compound, symmetry, case, functional, remark, surface energy [J/m²]
Ga2ZrSe4 (gallium zirconium selenide), "P3m1, trigonal", (01-16) face, r2SCAN meta-GGA, may be polar, 0.47
W35C37 (tungsten carbide), "Amm2, orthorhombic", (0 1 1) face, r2SCAN meta-GGA, -, 3.46
(1 1 0) Sc4Zr2SiN8 surface, "C2/m, monoclinic", -, r2SCAN meta-GGA, -, 1.03
Sc2CoRhGe2, P21/m, (10-1) surface, r2SCAN meta-GGA, -, 1.45
Ni(NO3)2, C2/c, (211) surface, r2SCAN+U+rVV10, perhaps lowered by a distortion, 0.30
Sc3Ni7B2, R-3m, "(02-21) surface, no spin", r2SCAN meta-GGA, -, 2.19
(1 0 0) Li7CuSi4O12 surface, "P1, triclinic", -, r2SCAN meta-GGA, -, 0.63
NbMoO4 (niobium molybdenum oxide), "P-1, triclinic", (0 1 1) face, r2SCAN meta-GGA, -, 1.62
Sc-Ta-W-Re compound Sc2Ta2W3Re2, "P-3m1, trigonal", (11-23) face, r2SCAN+rVV10, -, 3.09
(10-12) Ti2BN surface, "P-3m1, trigonal", -, r2SCAN meta-GGA, -, 2.01
(2 1 1) Hg10GeTcSe4S8 surface, "P1, triclinic", -, r2SCAN+rVV10, -, 0.32
Mg-Pt-In compound Mg2PtIn, "P63/mmc, hexagonal", (0001) face, r2SCAN meta-GGA, -, 0.88
CaYSi2Te6, P-1, (1-10) surface, r2SCAN+rVV10, -, 0.29
(1 1 0) chalcopyrite In0.5Ga0.5Sb surface, -, -, r2SCAN+rVV10, -, 0.61
TiVMnFe, F-43m, (100) surface, r2SCAN meta-GGA, -, 2.26
Mg-In compound Mg4In5, "Cmmm, orthorhombic", (1 7 0) face, r2SCAN+rVV10, -, 0.68